Simulation summary

Q: What does WC give for BSi2P [I-42d]?
A: The energy of formation is -0.18 eV per atom.

Q: What does MACE-MPA-0 (machine-learned potential) give for ordered SnS0.25Te0.75 [C2/m]?
A: The energy of formation is -0.32 eV per atom.